Computed values

| crystal | symmetry | theory | result |
|---|---|---|---|
| Zr3RhAl3 | Cmcm | r²SCAN | Zr 4d projected DOS at the Fermi level (states/eV per Zr atom) 0.99; Rh 4d projected DOS at the Fermi level (states/eV per Rh atom) 0.47; Al 3p projected DOS at the Fermi level (states/eV per Al atom) 0.24 |
| K3GdBr3Cl3 | R3 | r2SCAN+rVV10 | electron density-of-states effective mass 28 mₑ; conduction-band effective DOS at room temperature 3.7e+21 per cm³; separation between the lowest conduction band and the next one of the same spin 0.06 eV; separation between Ec↑ and Ec↓ 1.23 eV; mh* 8.3 mₑ; hole DOS mass mdh 10 mₑ |